[PBE] InAlSb2 [R3m], on the lattice of GaAlSb2: shear modulus (VRH average) = 23.80 GPa, VRH-averaged elastic modulus E = 63.66 GPa, elastic tensor component C11 = 101.8 GPa, elastic tensor component C12 = 49.01 GPa, elastic tensor component C13 = 44.09 GPa
[SevenNet-l3i5+D3(BJ) (machine-learned potential)] LiCdN [P2₁/c, No. 14]: shear modulus (VRH average) = 21.39 GPa, VRH-averaged elastic modulus E = 57.28 GPa, frequency of the highest optical mode at Γ in the computed cell = 522.8 cm⁻¹, VRH Poisson's ratio = 0.339, isotropic aggregate VP = 3.996 km s⁻¹, transverse elastic wave velocity in the polycrystal = 1.971 km s⁻¹
[EAM (force field)] AuNi3 [R-3m]: shear modulus (VRH average) = 40.52 GPa, VRH-averaged elastic modulus E = 110.2 GPa, elastic tensor component C11 = 194.0 GPa, elastic tensor component C12 = 103.2 GPa, elastic tensor component C13 = 92.04 GPa, elastic tensor component C33 = 220.8 GPa
[GFN1-xTB (tight binding)] InGa5P6 [R3]: shear modulus (VRH average) = 37.32 GPa, VRH-averaged elastic modulus E = 95.31 GPa, elastic tensor component C11 = 125.4 GPa, elastic tensor component C12 = 49.82 GPa, elastic tensor component C13 = 35.67 GPa, elastic tensor component C33 = 147.7 GPa
[PBEsol] HfZrGe₂O₈ [C2/m, No. 12]: shear modulus (VRH average) = 83.90 GPa, VRH-averaged elastic modulus E = 211.5 GPa, VRH Poisson's ratio = 0.260, isotropic aggregate VP = 6.240 km s⁻¹, transverse elastic wave velocity in the polycrystal = 3.553 km s⁻¹
[PBEsol] LuAl3C3 [P63/mmc]: shear modulus (VRH average) = 145.8 GPa, VRH-averaged elastic modulus E = 340.6 GPa, elastic tensor component C11 = 375.1 GPa, elastic tensor component C12 = 95.12 GPa, elastic tensor component C13 = 69.76 GPa, elastic tensor component C33 = 326.9 GPa
[PET-OMat-S (machine-learned potential)] TaFe₂B₄ [Immm, No. 71]: shear modulus (VRH average) = 180.0 GPa, VRH-averaged elastic modulus E = 439.4 GPa, VRH Poisson's ratio = 0.220, isotropic aggregate VP = 7.353 km s⁻¹, transverse elastic wave velocity in the polycrystal = 4.404 km s⁻¹, Debye temperature (elastic) = 708.5 K
[PBEsol] zinc-blende gallium monophosphide: shear modulus (VRH average) = 53.21 GPa, VRH-averaged elastic modulus E = 132.0 GPa, elastic tensor component C11 = 134.4 GPa, elastic tensor component C12 = 59.62 GPa, elastic tensor component C44 = 67.39 GPa [measured: shear modulus 56.5 GPa, Young's modulus 139 GPa (polycrystal, 298 K), C11 142 GPa (cubic, single crystal, 298 K), C12 62.03 GPa (zinc blende, 300 K), C44 70.3 GPa (zincblende, 300 K)]
[PET-MAD-S 1.6 (machine-learned potential)] ZrTi2Ta2N5 [R3m]: shear modulus (VRH average) = 120.3 GPa, VRH-averaged elastic modulus E = 309.2 GPa, elastic tensor component C11 = 370.4 GPa, elastic tensor component C12 = 139.6 GPa, elastic tensor component C13 = 191.0 GPa, elastic tensor component C33 = 378.1 GPa
[MACE-MPA-0 (machine-learned potential)] Zr₂MoSnTe₈ [P2/m, No. 10] (remark: doubtful: it relaxed to a cell whose proportions differ from the given one's by over 8%): shear modulus (VRH average) = 8.40 GPa, VRH-averaged elastic modulus E = 19.90 GPa
[PET-OMat-S (machine-learned potential)] Ag₂CoAl [P3m1, No. 156]: shear modulus (VRH average) = 35.38 GPa, VRH-averaged elastic modulus E = 95.30 GPa, elastic tensor component C11 = 152.6 GPa, elastic tensor component C12 = 88.83 GPa, elastic tensor component C13 = 68.79 GPa, elastic tensor component C33 = 175.1 GPa
[PBE] PbSiGe₂ [P4̄m2, No. 115] (remark: doubtful: differences from other cells or methods may come from unequal k-meshes, smearings or other settings): shear modulus (VRH average) = 28.92 GPa, VRH-averaged elastic modulus E = 72.62 GPa, elastic tensor component C11 = 91.46 GPa, elastic tensor component C12 = 24.01 GPa, elastic tensor component C13 = 34.38 GPa, elastic tensor component C33 = 77.28 GPa